DFT results

A surface Si atom (bonded to 3 Si, and to Co of the adsorbate; 0.3 Å below the adsorbate-free surface's top heavy atom) beside intact adsorbed Co(CO)3(NO) on bare (100)-oriented silicon surface with asymmetric dimers in a primitive (2×2) pattern (surface concentration Γ = 0.85 nm⁻²) was studied in r2SCAN on r2SCAN+rVV10 geometries, where its ground-state Bader charge of Si equals 0.11 e and its Bader charge of Si with the core hole (hole charge included) equals -1.18 e.

Within r²SCAN, oxygen-site sulfur neighboring oxygen-site carbon in alpha-quartz SiO₂ (charge state 0) is found to have an average Bader charge of 2 Si atoms 1.9 Å from the defect center of 3.12 e, an average Bader charge of 2 O atoms 2.7 Å from the defect center of -1.61 e, a Bader partial charge q on one silicon atom lying 2.8 Å from the defect center of 3.12 e, a Bader partial charge q on one oxygen atom lying 2.9 Å from the defect center of -1.62 e, a Bader partial charge q on one oxygen atom lying 3.0 Å from the defect center of -1.62 e and a Bader partial charge q on one oxygen atom lying 3.1 Å from the defect center of -1.62 e.